First-principles data

Crystal, Space group, Case, Functional, Remark, Surface energy per unit area [J/m2]
(11-20)-oriented Rh4TiMg3 surface, No. 166, 8.7 Å thick layer, r²SCAN+D3(BJ), doubtful: it includes the strain energy of another functional's geometry, 2.25